At the transition-state theory with Eckart tunneling on PW6B95-D3(BJ)//ωB97X-D3(BJ) level, the gas-phase reaction CH3CH2OH + SiF(OSiH3)3 → HF + Si(OSiH3)3(OCH2CH3) (second reactant: a molecular model of a fluoride; surface modeled: silica) (remark: not checked against measurements) shows a log10 rate constant (cm3 molecule-1 s-1, 100 °C, high-P limit) of -27.4, a log10 rate constant (cm3 molecule-1 s-1, 200 °C, high-P limit) of -25.1, a log10 rate constant (cm3 molecule-1 s-1, 300 °C, high-P limit) of -23.5 and a log10 rate constant (cm3 molecule-1 s-1, 400 °C, high-P limit) of -22.3.
At the transition-state theory with Eckart tunneling on PW6B95-D3(BJ)//ωB97X-D3(BJ) level, the gas-phase reaction CoCp(CO)2 + C6H5OH → Co(OC6H5)(CO)2 + CpH (second reactant: a molecular model of a phenolic hydroxyl; surface modeled: an oxidised carbon mask, or a resist) (remark: not checked against measurements; needs a change of spin, so may be far slower) shows a log10 k (k in cm³ molecule⁻¹ s⁻¹, 100 °C, triplet path, high-pressure limit) of -28.4, a log10 k (k in cm³ molecule⁻¹ s⁻¹, 200 °C, triplet path, high-pressure limit) of -25.5, a log10 k (k in cm³ molecule⁻¹ s⁻¹, 300 °C, triplet path, high-pressure limit) of -23.6 and a log10 k (k in cm³ molecule⁻¹ s⁻¹, 400 °C, triplet path, high-pressure limit) of -22.2.